First-principles data

- C<sub>6</sub>H<sub>7</sub>Br<sub>2</sub>N in P2<sub>1</sub>/c, monoclinic: r2SCAN+rVV10 effective electron mass at 5° to the a direction 3.3 m₀, electron effective mass along a direction 5° from the reciprocal axis c* 20 m₀